Compound	Symmetry	Case	Method	Result
AlInO3	R32, rhombohedral	+2.25% strain along [0001], no Poisson relaxation	optB88-vdW	average electron effective mass 0.24 mₑ
pyrite-type palladium diselenide	-	-	GGA-PBEsol	frequency of the lowest Γ-point optical mode (negative values denote imaginary frequencies) 62.01 1/cm